Calculated properties

Q: What does PBEsol on HSE06 geometries give for Ga_{Al}–V_{Al} in AlN (aluminum nitride) (charge 0, spin 3/2, about Cs symmetry, nucleus: Al with 4 N at 1.87 to 1.89 Å, 1.88 Å from the atom with the most spin, mean of 2 alike)?
A: The ²⁷Al C_Q is 2.75 MHz and the Voronoi spin population of the atom is 0.005 electrons.